| formula | case | theory | remark | result |
|---|---|---|---|---|
| amorphous SiO2 with 4.1 OH per nm² | Si atom (in Cl5Si2; bonded to 2 Cl and Si, and to O of the surface) of the adsorbed product of the step O-H* + Si2Cl6 → O-Si(SiCl3)Cl2* + HCl (SiCl3 = trichlorosilyl), coverage 0.69 per nm² | r²SCAN ΔSCF on r²SCAN+rVV10 geometries | not checked against measurements; one small patch, and a learned potential made the glass; the surface is metastable, as it has a lower form; the product may have lower forms | Si 2p3/2 BE shift (reference: Si attached to Si and 3 Cl in Si2Cl6 vapor) -0.61 eV; ΔBE_initial-state(Si 2p3/2) vs. Si bonded to 3 Cl and Si in Si2Cl6(g) -0.19 eV; Si 2p3/2 final-state shift vs. Si with 3 Cl and one Si as nearest neighbors in Si2Cl6 vapor -0.42 eV |
| clean α-Al2O3(0001) slab | Si atom (bonded to 2 H and 2 N, and to O of the surface) of intact adsorbed SiH2(NHtBu)2, at a coverage of 0.73/nm² | HSE06 ΔSCF on r²SCAN+rVV10 geometries | not checked against measurements; partly dissociated, with a bond stretched by over 18%; a bond of the surface opens | core-level Si 2p3/2 binding-energy shift (relative to Si bonded to 2 H and 2 N in gaseous SiH2(NHtBu)2) 0.38 eV |
| Mo(110) surface with a 1/2 ML (2×1) oxygen overlayer in threefold sites | Si atom (in C6H15O3Si; bonded to 3 O, and to O of the surface) of reacted Si(OEt)4 (split into C6H15O3Si (on Mo and O) and C2H5O (on Mo)), at a coverage of 0.89/nm² | r²SCAN ΔSCF on r²SCAN+rVV10 geometries | not checked against measurements; other products may be lower | core-level Si 2p3/2 binding-energy shift (relative to Si bonded to 4 O in gaseous Si(OEt)4, after adding the adsorbate-free surface's work function) 0.14 eV; initial-state part of the Si 2p3/2 shift (relative to Si bonded to 4 O in gaseous Si(OEt)4, after adding the adsorbate-free surface's work function) 1.92 eV; final-state (screening) part of the Si 2p3/2 shift (relative to Si bonded to 4 O in gaseous Si(OEt)4, after adding the adsorbate-free surface's work function) -1.78 eV |
| bare a-InGaZnO4 | Si atom (in H8NSi3; bonded to 3 H and N; Si-N 1.80 Å) of reacted trisilylamine (split into H8NSi3 (on O and Zn) and H (on Ga)), at a coverage of 0.86/nm² | r²SCAN ΔSCF on r²SCAN+rVV10 geometries | not checked against measurements; one small patch, and a learned potential made the glass; other products may be lower | Si 2p3/2 core-level shift with respect to gaseous SiH3(NSi2H6) (its Si bound to 3 H and N) 0.22 eV; initial-state part of the Si 2p3/2 shift (relative to Si bonded to 3 H and N in gaseous SiH3(NSi2H6)) 1.33 eV; final-state (screening) part of the Si 2p3/2 shift (relative to Si bonded to 3 H and N in gaseous SiH3(NSi2H6)) -1.11 eV |
| clean Si-Co-Si trilayer-terminated CoSi2(111) | Si atom (bonded to 2 H, and to Co and Si of the surface) of intact adsorbed SiH2, at a coverage of 0.91/nm² | PBEsol ΔSCF on r²SCAN+rVV10 geometries | not checked against measurements | silicon 2p3/2 core-electron binding energy shift (ΔCEBE) from Si bonded to 2 H in gaseous SiH2, after addition of the work function of the surface without adsorbate -3.84 eV |
| (0001)-oriented wurtzite-phase ZnO, surface-hydroxylated to 5.6 bridging OH groups/nm² | Si atom (in Cl3Si; bonded to 3 Cl, and to O of the surface) of reacted SiCl4 (split into Cl3Si (on O) and Cl (on Zn)), at a coverage of 0.92/nm² | HSE06 ΔSCF on r²SCAN+rVV10 geometries | not checked against measurements; the slab has an unscreened polarization field; other products may be lower | XPS chemical shift of Si 2p3/2 vs. Si bonded to 4 Cl in SiCl4(g) -3.72 eV |
| bare cubic TaN(100), distorted | Si atom (in C3H9Si; bonded to 3 C, and to Ta of the surface) of reacted SiMe3(NHSiMe3) (split into C3H10NSi (on Ta) and C3H9Si (on Ta)), coverage 0.65 per nm² | r²SCAN ΔSCF on r²SCAN+rVV10 geometries | not checked against measurements; the thin slab distorts; the surface is metastable, as it has a lower form; the slab is probably too thin, so it may be 0.4 eV off; other products may be lower | core-level Si 2p3/2 binding-energy shift (relative to Si bonded to N and 3 C in gaseous SiMe3(NHSiMe3), after adding the adsorbate-free surface's work function) -2.94 eV; initial-state part of the Si 2p3/2 shift (relative to Si bonded to N and 3 C in gaseous SiMe3(NHSiMe3), after adding the adsorbate-free surface's work function) -0.57 eV; final-state (screening) part of the Si 2p3/2 shift (relative to Si bonded to N and 3 C in gaseous SiMe3(NHSiMe3), after adding the adsorbate-free surface's work function) -2.37 eV |
| clean (-111)-oriented monoclinic HfO2 surface | Si atom (in SiH3; bonded to 3 H, and to O of the surface) of reacted trisilylamine (split into SiH3 (on O) and H6NSi2 (on Hf)), at a coverage of 0.76/nm² | r²SCAN ΔSCF on r²SCAN+rVV10 geometries | not checked against measurements; other products may be lower | Si 2p3/2 core-level shift with respect to gaseous SiH3(NSi2H6) (its Si bound to 3 H and N) -0.50 eV; initial-state part of the Si 2p3/2 shift (relative to Si bonded to 3 H and N in gaseous SiH3(NSi2H6)) 0.54 eV; final-state (screening) part of the Si 2p3/2 shift (relative to Si bonded to 3 H and N in gaseous SiH3(NSi2H6)) -1.04 eV |
| adsorbate-free Ru (0001) facet | Si atom (in BrSi; bonded to Br, and to 3 Ru of the surface) of reacted SiBr4 (split into BrSi (on Ru) and 3 × Br (on Ru)), at a coverage of 0.99/nm² | PBEsol ΔSCF on r²SCAN+rVV10 geometries | not checked against measurements; other products may be lower | silicon 2p3/2 core-electron binding energy shift (ΔCEBE) from Si bonded to 4 Br in gaseous SiBr4, after addition of the work function of the surface without adsorbate -4.87 eV |
| adsorbate-free Ir (111) facet | Si atom (in H3NSi3; bonded to H and N, and to 2 Ir of the surface; one of 2 alike) of reacted trisilylamine (split into H3NSi3 (on Ir) and 6 × H (on Ir)), at a coverage of 0.98/nm² | RPBE ΔSCF on r²SCAN+rVV10 geometries | not checked against measurements; other products may be lower | Si 2p3/2 CLS (reference: Si bonded to 3 H and N in SiH3(NSi2H6) gas, WF of the adsorbate-free surface added) -1.54 eV |
| bare (100) face of TiN | Si atom (bonded to 4 H, and to N of the surface) of intact adsorbed SiH4, at a coverage of 0.86/nm² | r²SCAN ΔSCF on r²SCAN+rVV10 geometries | not checked against measurements | silicon 2p3/2 core-electron binding energy shift (ΔCEBE) from Si bonded to 4 H in gaseous SiH4, after addition of the work function of the surface without adsorbate -2.92 eV; initial-state Si 2p3/2 CLS vs Si bonded to 4 H in SiH4(g), after adding Φ of the adsorbate-free surface 0.17 eV; screening contribution to the Si 2p3/2 binding energy shift with respect to Si bound to 4 H in gaseous SiH4, with the work function of the adsorbate-free surface added -3.09 eV |
| adsorbate-free W (110) facet | Si atom (bonded to 2 H and N, and to 2 W of the surface; one of 2 alike) of intact adsorbed trisilylamine, at a coverage of 0.88/nm² | PBEsol ΔSCF on r²SCAN+rVV10 geometries | not checked against measurements; partly dissociated, with a bond stretched by over 18%; at best metastable, as a reacted form is lower | Si 2p3/2 CLS (reference: Si bonded to 3 H and N in SiH3(NSi2H6) gas, WF of the adsorbate-free surface added) -1.60 eV |
| clean C54 TiSi2(001) surface | Si atom (bonded to 3 H, and to Ti of the surface) of intact adsorbed SiH4, at a coverage of 0.64/nm² | PBEsol ΔSCF on r²SCAN+rVV10 geometries | not checked against measurements; the thin slab distorts; the surface is metastable, as it has a lower form | silicon 2p3/2 core-electron binding energy shift (ΔCEBE) from Si bonded to 4 H in gaseous SiH4, after addition of the work function of the surface without adsorbate -3.29 eV |
| bare, unpassivated NiSi(010) (space group No. 62, Pnma setting, b shortest) | Si atom (in H7NSi3; bonded to 3 H and N) of reacted trisilylamine (split into H7NSi3 (on Ni and Si), H (on Si) and H (on Ni)), at a coverage of 0.89/nm² | RPBE ΔSCF on r²SCAN+rVV10 geometries | not checked against measurements; the thin slab distorts; the surface is metastable, as it has a lower form; other products may be lower | Si 2p3/2 CLS (reference: Si bonded to 3 H and N in SiH3(NSi2H6) gas, WF of the adsorbate-free surface added) -1.32 eV |
| adsorbate-free Si(100) with buckled Si-Si dimers in a p(2×2) arrangement | Si atom (in I2Si; bonded to 2 I, and to Si of the surface) of reacted SiI4 (split into I2Si (on Si) and 2 × I (on Si)), at a coverage of 0.85/nm² | r²SCAN ΔSCF on r²SCAN+rVV10 geometries | not checked against measurements; other products may be lower | XPS chemical shift of Si 2p3/2 vs. Si bonded to 4 I in SiI4(g) -3.13 eV; Si 2p3/2 CLS in the initial-state approximation, relative to Si bonded to 4 I in an isolated SiI4 molecule -1.46 eV; electronic relaxation part of the silicon 2p3/2 XPS shift, referenced to Si attached to 4 I in SiI4 vapour -1.67 eV |
| clean β-Si3N4(0001) surface | Si atom (in C3H9Si; bonded to 3 C, and to N of the surface) of the adsorbed product of the step SiMe3(NMe2) → SiMe3* + NMe2*, at a coverage of 0.67/nm² | HSE06 ΔSCF on r²SCAN+rVV10 geometries | not checked against measurements; the surface is metastable, as it has a lower form; the product may have lower forms | ΔBE(Si 2p3/2) vs. Si bonded to N and 3 C in Me3SiNMe2(g) 0.79 eV |
| bare (110) face of RuAl | Si atom (in BrSi; bonded to Br, and to 2 Ru of the surface) of reacted SiBr4 (split into BrSi (on Ru), 2 × Br (on Al and Ru) and Br (on Ru)), at a coverage of 1.00/nm² | PBEsol ΔSCF on r²SCAN+rVV10 geometries | not checked against measurements; other products may be lower | silicon 2p3/2 core-electron binding energy shift (ΔCEBE) from Si bonded to 4 Br in gaseous SiBr4, after addition of the work function of the surface without adsorbate -4.86 eV |
| hydroxylated monoclinic ZrO2(-111), with 4.5 bridging OH per nm² | Si atom (bonded to N and 3 C) of intact adsorbed SiMe3(NMe2), coverage 0.75 per nm² | PBEsol ΔSCF on r²SCAN+rVV10 geometries | not checked against measurements; a bond of the surface opens | ΔBE(Si 2p3/2) vs. Si bonded to N and 3 C in Me3SiNMe2(g) -0.28 eV |
| bare Rh(111) | Si atom (in BrSi; bonded to Br, and to 3 Rh of the surface) of reacted SiBr4 (split into BrSi (on Rh) and 3 × Br (on Rh)), coverage 1.01 per nm² | PBEsol ΔSCF on r²SCAN+rVV10 geometries | not checked against measurements; other products may be lower | silicon 2p3/2 core-electron binding energy shift (ΔCEBE) from Si bonded to 4 Br in gaseous SiBr4, after addition of the work function of the surface without adsorbate -4.37 eV |
| adsorbate-free Cu (111) facet | Si atom (in Cl5Si2; bonded to 3 Cl and Si) of reacted Si2Cl6 (split into Cl5Si2 (on Cu) and Cl (on Cu)), at a coverage of 1.14/nm² | PBEsol ΔSCF on r²SCAN+rVV10 geometries | not checked against measurements; other products may be lower | work-function-corrected Si 2p3/2 BE shift (adsorbate-free surface Φ added) relative to Si bonded to 3 Cl and Si in gas-phase Si2Cl6 -2.17 eV |